Simulation summary

Task: estimate the DFT (r2SCAN) result for PdCuAu₂ (#123) (remark: metallic, and in good metals electrons carry most of the heat).
Answer: bulk over shear modulus 4.10, longitudinal sound speed 3.78 km/s, transverse sound speed 1.62 km/s, mean sound speed 1.83 km/s, Debye temperature 219 K and minimum lattice thermal conductivity 0.63 W/(m K)

Task: estimate the DFT (r2SCAN) result for ScPtCu₂ (#139).
Answer: elastic constant (C11) 216 GPa, elastic constant (C12) 131 GPa, elastic constant (C13) 122 GPa, elastic constant (C33) 192 GPa, elastic constant (C44) 85.5 GPa and elastic constant (C66) 28.7 GPa

Q: What does r²SCAN+U give for AgNiF6 (P21/c)?
A: The mean Bader basin volume (Ag) is 12.3 Å³, the mean Bader basin volume (Ni) is 7.0 Å³ and the mean Bader basin volume (F) is 13.2 Å³.

Q: What does DFT (r2SCAN) give for Y6Zn23 (Fm-3m)?
A: The electrons per atom (filled shells, Y 4d) is 2.8, the band centre from the Fermi level (filled shells, Y 4d) is -1.98 eV, the electrons per atom (filled shells, Zn 3d) is 10 and the band centre from the Fermi level (filled shells, Zn 3d) is -7.66 eV.

Task: estimate the r²SCAN+rVV10 result for BaMgSiSe4 (P21/m).
Answer: volume 26.6 Å³/atom

Q: What does r²SCAN+rVV10 give for C₁₀H₆CdN₁₂ (#141)?
A: The mean Bader charge (Cd) is 1.34 e, the mean Bader charge (C) is 0.67 e, the mean Bader charge (N) is -0.73 e and the mean Bader charge (H) is 0.10 e.

Task: estimate the DFT (r2SCAN) result for V₃CrPd₁₂ (#123).
Answer: density 10.5 g/cm³

Task: estimate the DFT (r2SCAN) result for La₂Fe₃Co (#166).
Answer: site moments (La) -0.44 μB, site moments (Co) 1.47 μB and site moments (Fe) 2.71 μB